First-principles data

compound; symmetry; theory; result
Ba2Pb(OH)6; R-3; r2SCAN+rVV10; "effective mass of conduction electrons within the a–b plane 1.7 m_e; effective mass of electrons along the crystallographic c axis 3.1 m_e"
tetragonal niobium tin germanide Nb5Sn2Ge; #140; r2SCAN meta-GGA; "plasma frequency 3.03 eV; v_F,rms 3.34 ×10⁵ m/s; resistivity–mean free path product (ρλ) 19.9 ×10⁻¹⁶ Ω m²; smallest principal plasma frequency 2.82 eV; ω_p,max 3.41 eV; best-axis ρλ 18.0 ×10⁻¹⁶ Ω m²"
orthorhombic niobium nickel boride NbNi4B2; #65; r2SCAN meta-GGA; K_0 260 GPa
tetragonal barium bismuth copper oxide Ba2BiCuO6; #139; r2SCAN meta-GGA; "size of the Bi NMR quadrupolar coupling C_Q 457 MHz; highest Bi NQR frequency 76.2 MHz; principal EFG component V_zz at the Cu site -14.7 ×10²¹ V/m²; Cu-site field-gradient asymmetry parameter 0.00; size of the Cu NMR quadrupolar coupling C_Q 78.1 MHz; highest Cu NQR frequency 39.0 MHz"
tetragonal barium strontium bismuth nitride Ba2SrBiN; #123; r2SCAN+rVV10; "shear modulus 32.3 GPa; modulus of elasticity in tension 77.6 GPa; Poisson's ratio (μ) 0.20; crystallographic density D_x 6.11 g/cm^3; bulk modulus 43.3 GPa; universal anisotropy index (5G_V/G_R + K_V/K_R − 6) 0.15"
trigonal nickel gold telluride Ni2AuTe3; #164; r2SCAN meta-GGA; "principal EFG component V_zz at the Te site 19.7 ×10²¹ V/m²; Te-site field-gradient asymmetry parameter 0.60"
hexagonal Mg-In-Ga compound MgIn2Ga6; #191; r2SCAN meta-GGA; "free-carrier plasma energy without interband screening 6.90 eV; minimum unscreened ħω_p over polarizations 6.75 eV; lowest bulk plasmon energy 12.81 eV; localized surface plasmon resonance quality factor −ε_1/ε_2 at 633 nm 0.45; solar energy absorption of an opaque layer 23 %; luminous transmittance of a 10 nm thick film 11 %"
Ca2Au3ZnGe4; P-4m2; r2SCAN meta-GGA; "plasma frequency 4.71 eV; v_F,rms 7.43 ×10⁵ m/s; resistivity–mean free path product (ρλ) 17.2 ×10⁻¹⁶ Ω m²; smallest principal plasma frequency 3.82 eV; ω_p,max 5.10 eV; best-axis ρλ 15.0 ×10⁻¹⁶ Ω m²"
Au4GaGe; P2/m; r2SCAN meta-GGA; "mean Au Bader volume 20.1 Å^3; mean Ga Bader volume 13.0 Å^3; mean Ge Bader volume 15.0 Å^3"
monoclinic rubidium dysprosium thulium sulfide Rb3Dy2TmS6; #12; r2SCAN+rVV10 shifted to the HSE06 gap; "long-wavelength index of refraction 2.15; high-frequency dielectric constant 4.62; refractive index at 589 nm 2.24; static electronic birefringence 0.083; birefringence Δn at 589 nm 0.105; Abbe no. 16"
monoclinic Al2Ge2O7; #14; r2SCAN meta-GGA; K_0 133 GPa
orthorhombic Ca-La-Au compound CaLaAu10; #47; r2SCAN meta-GGA; average volume per atom 20.9 Å³/atom